DFT results

Within MACE-MPA-0 (machine-learned potential), Pb at the Ga position in Co3GaAl2 [P4/mmm] (on 1 of 4 sublattice sites) is found to have a ΔE_sub of 2.95 eV. Within mBEEF, the (010) facet of Ba2HgO2Br2 [C2/m] (t_film = 10.6 Å) is found to have an electron affinity of 1.87 eV.